hybrid DFT (HSE06) gives the (100) surface of Cs2RhF4Cl2 in I4/mmm (13.8 Å film) a calculated VBM–CBM gap of 2.05 eV.
DFT (r2SCAN) gives a substitutional Ge impurity at the vanadium site (Ge_V) in D022 vanadium trialuminide (1 in 9) an a-axis length of 3.782 Å, a cell parameter along the c axis of 8.232 Å, a doped-site bond distance d_avg, averaged over the 12 nearest neighbours of 2.811 Å and a relative change in volume per atom of 1.903 %.
PET-OMat-S (machine-learned potential) gives Cd₃Zn₃Te₄Se₂ in Cm, no. 8 a θ_D from elastic constants of 191.3 K.
rMS-RPBEl predicts that a (100) slab of Fe₄Pt₂Pd₂Ni (about 11 Å thick (on the ordered crystal's own axes), with Ag for the outermost Pd) (remark: doubtful) has a density of states within about 0.2 eV of the Fermi energy of 0.690 states/eV per atom and a spin polarization P close to the Fermi level of -47.10 %.
PET-OMat-S+D3(BJ) (machine-learned potential) predicts that a substitutional Ti impurity at the Cr site (Ti_Cr) in HfCrRuAl in F4̄3m, no. 216 (1 in 8) has a substitution energy of 0.12 eV.
hybrid DFT (HSE06) gives the (100) surface of MnAu2Ag in I-4m2 (4.0 Å film) a calculated VBM–CBM gap of 0.00 eV.
PBEsol+DMFT predicts that Zn substituting for Tl in Tl2Fe3S4 in Ibam (25% Zn) has a long-time d-shell moment in the paramagnet (maximum over sites) of 1.039 Bohr magnetons and a largest unscreened (instantaneous) d-shell local moment of 2.050 Bohr magnetons.
hybrid DFT (HSE06) predicts that a neutral S vacancy defect (Vac_S) (4-fold site) in KAuS₃ in C2/c, no. 15 (30-atom cell, from the pure elements) (remark: doubtful: it includes the strain energy of another functional's geometry) has a formation enthalpy of 0.29 eV.
DFT-PBEsol predicts that a substitutional Pb impurity at the Ag site (Pb_Ag) in Ag₂GaAl₄ in R3̄m, no. 166 (1 in 8) has a substitution energy of 1.47 eV.
HISS+SOC predicts that the (010) face of Au₃Sb₂ in Pbam, no. 55 (16.8 Å film) (remark: doubtful) has a density of states within about 0.2 eV of the Fermi energy of 0.312 states/eV per atom.
r²SCAN+D3(BJ) predicts that SnAsS in P1̄, no. 2 has a volume per atom of 27.3 Å³ per atom.
hybrid DFT (HSE06) gives LaAg₃Al in I4mm, no. 107 a density of states within about 0.2 eV of the Fermi energy of 0.632 states/eV per atom.
DFT-PBEsol gives a neutral N interstitial (Nᵢ) in Sr₃VN₃ in Cmcm, no. 63 (28-atom cell) (remark: doubtful: differences from other cells or methods may come from unequal k-meshes, smearings or other settings) a largest atomic spin magnetic moment of 0.303 Bohr magnetons.
hybrid DFT (HSE06) predicts that the (010) surface of MgCdS2 in Cm (8.1 Å film) has a conduction band minimum below the vacuum level of 3.44 eV.
r²SCAN+D3(BJ)+SOC gives a neutral C interstitial (Cᵢ) in HfZrCS in P3̄m1, no. 164 (32-atom cell) a density of states within about 0.4 eV of the Fermi energy of 0.236 states/eV per atom.
DFT-PBEsol gives a substitutional Ni impurity at the Mn site (Ni_Mn) in Mn₃Fe₂Si₃ in P6₃/mcm, no. 193 (1 in 12) (remark: doubtful) an a-axis length of 6.656 Å, a cell parameter along the c axis of 4.619 Å, a doped-site bond distance d_avg, averaged over the 15 nearest neighbours of 2.675 Å and a relative change in volume per atom of 2.646 %.